Simulation summary

Ge10SiC (space group Cm), at 2 gigapascals by DFT (r2SCAN) -> density of states within about 0.4 eV of the Fermi level 0.078 states/eV per atom
CuAu-type RhMn, using the PtMn cell parameters by DFT-PBEsol -> density of states within about 0.4 eV of the Fermi level 1.346 states/eV per atom, largest spin moment on one atom 3.077 μB [experiment: unstrained RhMn (tetragonal CuAu (L1_0) type, P4/mmm): ordered moment = 2.3 μB (for Mn, 77 K, neutron diffraction)]
Ca3Au2Zn2Sb4 (space group P-3m1), (0001) biaxial strain, ε = +1.2% by hybrid DFT (HSE06) -> density of states within about 0.4 eV of the Fermi level 0.070 states/eV per atom
NbW3S3Se5 (space group P3m1), (0001) biaxial strain, ε = -1% by HSE06+D3(BJ) -> density of states within about 0.4 eV of the Fermi level 0.210 states/eV per atom
Ag3NpO4 (space group Fmmm) by DFT-PBEsol (remark: doubtful) -> density of states within about 0.4 eV of the Fermi level 0.485 states/eV per atom, spin polarisation near the Fermi level 83.79 %
Nb2MoReSe8 (space group P3m1), (0001) biaxial strain, ε = -1% by hybrid DFT (HSE06) -> density of states within about 0.4 eV of the Fermi level 0.432 states/eV per atom
Hf3Fe (space group Pnma) by DFT-PBEsol -> density of states within about 0.4 eV of the Fermi level 1.069 states/eV per atom, energy relative to the Cmcm structure 20.16 meV/atom
LaRu4Sb12 (space group Im-3) by rev-vdW-DF2 -> density of states within about 0.4 eV of the Fermi level 0.587 states/eV per atom